Calculated properties

crystal, space group, system, method, remark, result
wurtzite AlN co-doped with Mg (33.3% of cation sites) and Ta (16.7% of cation sites), -, "relaxed lattice parameters and positions (zero stress), one Al24Mg16Ta8N48 SQS, no configurational averaging", PBEsol, the same calculation in HSE06 missed its lab check, calculated VBM–CBM gap (counting any defect levels) 1.58 eV
bare monoclinic ZrO2(-111), -, "surface Zr atom (bonded to 6 O, and to O of the adsorbate; 0.8 Å below the adsorbate-free surface's top heavy atom; one of 2 alike) beside intact adsorbed acetic acid, coverage 0.75 per nm²", HSE06 ΔSCF on r²SCAN+rVV10 geometries, "its lab check passed, but had no case like this; at best metastable, as a reacted form is lower; less sure for a transition metal in a compound", XPS chemical shift of Zr 3d5/2 from the substrate component -0.09 eV
N_O + H near the interface of amorphous Al2O3 on amorphous InGaZn4O7, -, 6.4 Å into the a-InGaZn4O7 from interface 1, TASK, one site in one model; one charge is only metastable; the glass itself may hold the carrier; includes a wider rearrangement of the stack; the same calculation in HSE06 missed its lab check, thermodynamic charge-state transition energy (+1/0) measured from the valence band top of amorphous InGaZn4O7 -0.23 eV
wurtzite Al0.75Sc0.25N with Zn on 2.08% of the cation sites and O on 2.08% of the anion sites, -, "stress-free, one quasi-random Al35Sc12ZnN47O cell", r²SCAN+rVV10, -, ECN(N) 3.8; average length of bonds to N 1.930 Å; ECN(O) 3.3; average length of bonds to O 1.955 Å
an isolated pair of neutral Ni and Ga atoms, -, "lowest electronic state found, head-on collision, by centre-of-mass energy", scalar-relativistic Hartree-Fock, not checked against measurements, distance of closest approach r0 at E = 3000 eV 0.3862 Å
wurtzite AlN co-doped with Be (4.17% of cation sites) and Sn (4.17% of cation sites), -, "relaxed lattice parameters and positions (zero stress), one Al44Be2Sn2N48 SQS, no configurational averaging", r²SCAN+rVV10, -, ECN(Al) 4.0; average length of bonds to Al 1.889 Å; ECN(Be) 4.0; average length of bonds to Be 1.831 Å; ECN(Sn) 4.0; average length of bonds to Sn 2.036 Å
"TaCl5 on OH-terminated 4H-SiC(0001), all top-layer Si dangling bonds capped by OH", -, molecularly adsorbed at 1.02 per nm², ωB97M-V//r²SCAN+rVV10, not checked against measurements; an idealized termination, Ead (negative values indicate attraction to the surface) -0.54 eV
defect complex V_O + 2 H near the heterointerface of an amorphous HfO2 film on amorphous InGa3Zn2O8, -, 1.4 Å into the a-InGa3Zn2O8 from interface 1, HISS, one site in one model; one charge is only metastable; the glass itself may hold the carrier; the passivant doesn't stay bonded at the defect; includes a wider rearrangement of the stack; the same calculation in HSE06 missed its lab check, thermodynamic charge-state transition energy (+2/0) measured from the valence band top of amorphous InGa3Zn2O8 4.67 eV
first transition state in the aqueous cleavage of the Si-O bond of Si(OPO(OH)2)(OSiH3)2-OSiH3 (a cluster model of SiO2) by H3PO4, -, "3 further explicit waters, etchant at 1 mol/L, associative path; at this point: Si-O forms and H transfer", B3LYP-D4/C-PCM, -, Si–O_LG distance (LG: leaving group) 1.658 Å; magnitude of the imaginary vibrational frequency 540 cm⁻¹; internuclear distance of the nascent Si–O bond 1.932 Å; angle between the forming bond and the leaving-group bond 87 deg
gas-phase insertion reaction of SiH2 with SiH(CH3)3 giving CH3Si(CH3)2SiH3, -, -, ωB97X-D3(BJ), -, Hirshfeld charge on the less positive Si at the reaction site in the product 0.17 e; Hirshfeld charge on the more positive Si at the reaction site in the product 0.29 e
TaC, Fm-3m, "randomly placed O atoms on C sites, 5.8 per 100 lattice sites, or 12% of the C sites", PBEsol, -, "rms displacement u_rms of atoms from their lattice sites 0.09 Å; largest principal strain against the perfect crystal at equal volume (in any cell, uncertain by up to 2 points) 0.2 %"
Al-terminated Al3Ta(110) slab with Ga substituted at one Al site 1.1 Å below the surface, -, -, r²SCAN+rVV10 on rescaled rev-vdW-DF2 geometries, the same calculation in rev-vdW-DF2 missed its lab check on pure metals, "substitution energy of Ga for Al (Ga referenced to gas-phase GaH3 minus 3/2 H2, Al to solid Al) -1.49 eV; impurity segregation energy, E(this site) − E(same site type 4.0 Å deep) 0.01 eV"
tetragonal SrTiO3(001) exposing a bare SrO surface plane, -, "etch step CH3Cl(g) → CH3 (on 1 O and 1 Sr) + Cl (on 2 Sr) (CH3Cl breaking its C-Cl bond), surface area of 1.21 nm² per cell", r²SCAN+rVV10, -, qTS(Sr) of the reacting atom (Bader) 1.60 e; qTS(O) of the reacting atom (Bader) -1.28 e; qTS(C) of the reacting atom (Bader) 0.14 e; qTS(Cl) of the reacting atom (Bader) -0.57 e
"aqueous cleavage of the Si-C bond of Si(OH)3-CH2NH2 (a cluster model of a low-k film, as made or after a plasma) by HF2⁻", -, "with 3 extra explicit water molecules and 1 M etchant, via an associative route", DLPNO-CCSD(T)/CBS//B3LYP-D4 plus ωB97M-V/SMD solvation, "this method missed its lab check; B3LYP-D4 and ωB97M-V disagree, so the saddle may be misplaced", Gibbs free energy barrier at 25 °C (largest rise from the reactants or any preceding minimum) 105.5 kJ/mol; log10 of the per-bond transition state theory rate in s⁻¹ at 25 °C in 1 M etchant -5.7
SnF4(001), -, "reaction Sn* + F* + Al(CH3)3(g) → Sn(CH3)* + AlF(CH3)2(g) at a top Sn atom (originally bonded to 6 F), 1.65 nm² cell", HSE06-D3(BJ)//r²SCAN+rVV10, not checked against measurements, reaction energy of the ligand uptake step -2.07 eV
the gas-phase reaction WCl5 + Si(NH2)4 → W(NH2)Cl4 + SiCl(NH2)3, -, second reactant: a molecular model of an amino group; surface modeled: silicon nitride, PBE0-D3(BJ)//ωB97X-D3(BJ), not checked against measurements; strong spin-orbit coupling is left out, ΔH_rxn at 298 K -66.2 kJ/mol